First-principles data

According to r2SCAN+U, HgMnTeO6 (P312, #149) has a volume of 12 Å³/atom.
At the r2SCAN level, ZnCr4Se8 (F-43m, #216) shows a volume of 21 Å³/atom.
According to r2SCAN, Li4IrCuGe2 (P-4m2) has a volume of 13 Å³/atom.
According to r2SCAN, MoPd3 (Pmmn, #59) has a volume of 15 Å³/atom.
At the r2SCAN level, Y2PdGe3 (Pmm2, #25) shows a volume of 21 Å³/atom.
According to r2SCAN, ScCu5Al7 (Imm2, #44) has a volume of 14 Å³/atom.
According to r2SCAN, Rh4AuZnGa2 (P4/mmm, #123) has a volume of 14 Å³/atom.
According to r2SCAN, Sr2Ti6O11N2 (Cm, #8) has a volume of 12 Å³/atom.
According to r2SCAN, Sr3H5Br (Cmcm, #63) has a volume of 17 Å³/atom.
At the r2SCAN level, Mg2Au5Ga (I4/mmm, #139) shows a volume of 17 Å³/atom.
According to r2SCAN, Sc6Ag5Bi (Immm) has a volume of 21 Å³/atom.
At the r2SCAN level, Mg4Ag5Ga2 (C2/m, #12) shows a volume of 18 Å³/atom.
According to r2SCAN, Ba3Sr4Ag (P4/mmm, #123) has a volume of 52 Å³/atom.
According to r2SCAN, Y(OH)Se (P2_1/m, #11) has a volume of 17 Å³/atom.
At the r2SCAN level, SrIrIn (C2/m, #12) shows a volume of 25 Å³/atom.
According to r2SCAN, La3Cu2In4 (C2/m, #12) has a volume of 26 Å³/atom.
According to r2SCAN, Ba3CaB24 (P4/mmm) has a volume of 11 Å³/atom.
According to r2SCAN+U, Ba2CaCu3O6 (P4/mmm) has a volume of 15 Å³/atom.
According to r2SCAN, TaMnIrPt (Pmmm, #47) has a volume of 15 Å³/atom.
At the r2SCAN+rVV10 level, Li2Cu2UTe4 (C2/m, #12) shows a volume of 25 Å³/atom.
According to r2SCAN, ZrRuB4 (Pbam, #55) has a volume of 10 Å³/atom.
According to r2SCAN, Ti4Ru3Cu (Pmmm, #47) has a volume of 14 Å³/atom.
According to r2SCAN, CsKNaF3 (P21/m) has a volume of 19 Å³/atom.
According to r2SCAN, LiPTeO5 (P-1) has a volume of 13 Å³/atom.